Calculated properties

Si₃Te₄ (space group R3̄m) was studied in optB86b-vdW (remark: doubtful: it includes the strain energy of another functional's geometry), where its energy of formation equals 0.08 eV per atom.